DFT results

[DFT (PBEsol)] ordered AgSnSi0.5Ge0.5Se4 (space group #5) (remark: doubtful: the cell and its end members may not have kept one structure): E_mix (ref. AgSnSiSe4 and AgSnGeSe4, both I-4) = 0.138 meV/atom